DFT results

ZnO (P63mc) with Ge on 2.78% of the Zn sites (1.2×10²¹ cm⁻³), periodic array of neutral dopants, at the undoped r2SCAN lattice, no spin-orbit coupling by HSE06 on r2SCAN geometries (remark: not checked against measurements; the Fermi level is uncertain) -> Fermi level position with respect to the conduction band edge (EF − Ec) 1.752 eV
C2H6* on Si-terminated t-WSi2(112) by detailed balance with unit sticking on optB88-vdW//rev-vdW-DF2 (remark: the same calculation in rev-vdW-DF2 missed its lab check on binding energies) -> log10 of the desorption rate constant in s⁻¹ at 200 °C 11.2, log10 of the desorption rate constant in s⁻¹ at 300 °C 11.6, log10 of the desorption rate constant in s⁻¹ at 400 °C 11.8
amorphous TiO2 with 4.1 OH per nm², tricarbonyl(trimethylenemethane)ruthenium adsorbed on a full inhibitor layer of ethanol (bound by EtOH + OH* → C2H5O* + H2O; 4.1 per nm²), 1.46 nm² cell by rev-vdW-DF2//r2SCAN+rVV10 (remark: not checked against measurements; one patch of a glass that a learned potential made) -> energy of molecular adsorption, with negative values meaning bound -0.60 eV
5-layer stack of MoS2 in AbA CaC BcB CbC BaB stacking, site letters run upward through the stack, cations lowercase and anions uppercase by r2SCAN+rVV10 (remark: not checked against measurements) -> interlayer binding energy per interface 22.18 meV Å⁻², out-of-plane potential difference (top minus bottom, in vacuum) 56.5 mV, 2D polarization Pz (+z upward, normal to the layers) 0.500 pC/m
InGaZnO4 (P2/m), N on O's site next to Sn on In's site, Ga and Zn ordered in rows, charge 0, on the O site with 1 Ga at 1.94 Å and 3 In at 2.21 to 2.23 Å and the In site with 6 O at 2.17 to 2.23 Å, atom: N with 1 Ga at 1.92 Å, 1 Sn at 2.09 Å and 2 In at 2.17 to 2.18 Å, part of the defect by r²SCAN -> QTAIM atomic charge of N in the ground state -1.56 e
elementary step CH3C* + * → CH2C* + H* on Mo(111) by rev-vdW-DF2 (remark: this method missed its lab check) -> Ea from the adsorbed reactant 0.33 eV
gaseous ReMe⁺, sextet, cation of: methylrhenium by B2GP-PLYP-D3(BJ)//ωB97X-D3(BJ) -> doublet–sextet electronic energy gap, E(doublet) − E(sextet) 0.19 eV
the gas-phase addition WO2Cl2 + HCHO → W(HCOO)(OH)Cl2 by r2SCAN-D4//ωB97X-D3(BJ) (remark: not checked against measurements; strong spin-orbit coupling is left out) -> enthalpy change at 298 K from the separated reactants to the singlet activated complex of step 2 of 2 176.8 kJ/mol
baddeleyite-type hafnium dioxide, W at the Hf position complexed with interstitial H, lowest-energy structure taken separately for each charge by HSE (remark: the supercell may bias an open shell's anisotropy; not checked against measurements) -> minimum eigenvalue of the elastic dipole tensor P(q = -1), electron chemical potential at the VBM (positive for a defect that expands the host) -1.3 eV, second-largest principal value of the elastic dipole tensor Pij at q = -1 with the Fermi level at the valence band edge (positive sign for expansion) 1.8 eV, largest elastic dipole eigenvalue at charge -1, Fermi energy at the valence-band maximum (positive if the lattice expands) 7.9 eV
cubic Mo3Si (trimolybdenum silicide) (No. 223), Si on the Mo site by PBEsol + dilute-defect thermodynamics (remark: not checked against measurements) -> effective defect formation energy E_f,eff from the local Arrhenius slope of concentration at 300 °C, stoichiometric compound 1.83 eV, effective formation energy at 300 °C with 0.2 at.% excess Mo 3.65 eV, effective formation energy at 300 °C with 0.2 at.% excess Si 0.00 eV
α-cristobalite SiO2(101) with 4.9 single silanols per nm², band of the rock of CH3 bonded to N (mixed with the symmetric N-C stretch of CH3 bonded to N; the 5th highest in wavenumber of 5 such; one mode per cell) at the reacting site after the step O-H* + SiMe2(NMe2)2 → O-SiMe(NMe2)2* + CH4, 1.6 nm² cell by r2SCAN+rVV10 (remark: the product may have lower forms) -> portion of the band attributable to the stated motion 37 %
zinc-blende SiGe (No. 216), Si vacancy defect, an ordered alloy, charge -2, spin 1, about C3v symmetry, nucleus: Si with 4 Ge at 2.40 to 2.41 Å, 2.41 Å from the atom with the most spin, mean of 3 alike by HSE (remark: the ground state is unsure) -> site spin magnetisation (Voronoi-cell integration) 0.028 electrons, p contribution to the site's PAW-sphere spin magnetisation 0.005 electrons, d-orbital spin population in the atom's PAW sphere 0.002 electrons
amorphous Ta2O5 film surface with an areal OH density of 4.7/nm², reaction O-H* + HfI4 → O-HfI3* + HI, in-plane cell area 1.27 nm², pressure of the gas 10 Pa by transition-state theory on r2SCAN+rVV10 (remark: this method missed its lab check on sticking probabilities; one patch of a glass that a learned potential made; the slab has a lower form) -> lg(k_rev/s⁻¹), T = 250 °C 6.0, lg of the reactive collision probability at the surface at 250 °C 0.0
single ruthenium adatom on the silicon (100)-(2×1) surface with one chlorine atom bonded to every dimer atom, surface reaction allowed by GGA-PBEsol (remark: the same calculation in r2SCAN+rVV10 missed its lab check; an atom lies within the surface; it reacts with the surface, and a lower structure may well be missing) -> binding energy relative to the free atom (positive = bound) 5.77 eV
bare Au(111) surface, ordered monolayer of the phosphonic acid C18H39O3P (R-PO(OH)2 → RPO3H* + ½ H2, R = octadecyl), Γ = 4.58 molecules nm⁻², 1/cell by BEEF-vdW on rev-vdW-DF2 geometries (remark: this kind of calculation missed its lab check; such changes were mostly too negative; without the herringbone reconstruction) -> work function difference (coated minus uncoated) -0.90 eV
wurtzite GaN (P63mc), vacancy on N's site, charge +1, no free-carrier scattering, 1e20 defects/cm³ by HSE06 (partly with r2SCAN force constants) + T-matrix and Boltzmann transport (remark: the same calculation in r2SCAN missed its lab check on dopants that give free carriers; the defect's scattering is probably a little low; a lower structure may have been missed; this charge state may not be the stable one) -> avg. phonon-defect relaxation rate 1/τ_def (f = 1 THz) 0.14 ns⁻¹, avg. phonon-defect relaxation rate 1/τ_def (f = 1.5 THz) 1.0 ns⁻¹, avg. phonon-defect relaxation rate 1/τ_def (f = 2 THz) 8.3 ns⁻¹, avg. phonon-defect relaxation rate 1/τ_def (f = 3 THz) 160 ns⁻¹, avg. phonon-defect relaxation rate 1/τ_def (f = 4 THz) 40 ns⁻¹, avg. phonon-defect relaxation rate 1/τ_def (f = 6 THz) 64 ns⁻¹
wurtzite Al0.67Sc0.33N doped with Si (6.25% of cation sites), charge-compensated by cation vacancies (2.08% of cation sites), fully relaxed, single Al28Sc16Si3N48 SQS by HSE -> static k value perpendicular to the c-axis at fixed strain 9.50, ε33^S (static) 12.87
amorphous gallium-zinc oxide (1:5 Ga:Zn), Zn atom (bonded to 3 O; to 4 O without the defect; 3.64 Å from the defect) at interstitial H (charge -1; as a hydroxyl; nearest metals Zn at 2.4 Å, Zn at 2.4 Å, Zn at 2.6 Å, Zn at 2.6 Å and Zn at 3.3 Å) by r²SCAN (remark: not checked against measurements; a learned potential made the glass; it may ionize in a larger cell; metals trap two of the electrons, and in HSE06 such forms are almost never as stable as charge +1; includes a lasting rearrangement of the glass; without the cell's charged background, about 0.2 eV higher per unit of positive charge; with the core hole its sign may differ) -> initial-state contribution to the Zn 1s binding energy shift from the average over Zn atoms in the defect-free film 0.37 eV, Zn 1s binding energy shift in the initial-state approximation, relative to the same atom without the defect 0.35 eV
N on O's site in amorphous In-Ga-Zn oxide (In:Ga:Zn = 2:1:1), at an O site originally bonded to Ga at 1.87 Å, In at 2.05 Å, In at 2.14 Å, Fermi level at the conduction band minimum, against ½N2 and ½O2 by HSE06 (relaxed in HSE06) (remark: a learned potential made the glass; not checked against measurements, and a related check on crystals missed; one site in one model) -> formation energy in charge state +1 5.91 eV, formation energy in charge state 0 4.57 eV, formation energy in charge state -1 4.16 eV
hexagonal LaRh6Ge4 (No. 187), r2SCAN-optimized geometry by LAK -> product of bulk resistivity and electron mean free path for current along a, with constant mean free path 25.7 ×10⁻¹⁶ Ω m², ρ₀λ product along c (constant mean free path approximation) 17.8 ×10⁻¹⁶ Ω m², resistivity times electron mean free path (same λ for all states, from the directional mean of the conductivity) 22.4 ×10⁻¹⁶ Ω m²
Pbcn-phase HfO2 supercell with substitutional doping of 12.5 Ta per 100 cations and 6.25 N per 100 anions, fully relaxed, single Hf28Ta4O60N4 SQS by DFT-LDA (remark: not checked against measurements) -> total energy difference with respect to the polar Pca2_1 polymorph 115.5 meV per formula unit
Ti(N(CH3)2)2Cl2 + AlH(CH3)2 → Ti(N(CH3)2)2Cl + AlH(CH3)2Cl (all species adsorbed on γ-TiAl(110), Al termination) by harmonic transition-state theory on RPBE//rev-vdW-DF2 (remark: a bond is so stretched that an adsorbate may be little more than its pieces; the saddle is only one stage's, and another may be higher; DFT didn't follow the whole path) -> lg(k_rev/s⁻¹) at 300 °C, site-normalised, unit coverages 5.2
low-k organosilicate glass (SiCOH) with a 1:1 CH3:Si ratio (Si22C22O33H66 supercell), reaction Si-CH3 + H2 → Si-H + CH4 of one molecule with one Si-CH3 bond, one bond chosen as representative, 1.85 Å long, coordination 3 O + 1 C at the attacked Si and 3 H + 1 Si at the leaving C, angles to the bond at that C 110°, 111°, 112° by r2SCAN on r2SCAN+rVV10 geometries (remark: barely checked against measurements; the glass is a bond-switching model; other bonds change too; probably about 0.2 eV too low, to judge by coupled cluster on molecules) -> transition-state energy relative to the gas-phase molecule and pristine glass 3.12 eV, activation energy Ea from the lowest-energy pre-reaction state at the bond 3.02 eV
amorphous C96H54 (a-C:H, [H] = 36 at.%), one N2 molecule by PBE0-D3(BJ) on r2SCAN+rVV10 geometries (remark: not checked against measurements; the glass is a bond-switching model; for the intact gas, which may also react with the glass) -> E_sol (most stable site, vs. free gas, < 0 if bound, median of 5 cells) -0.26 eV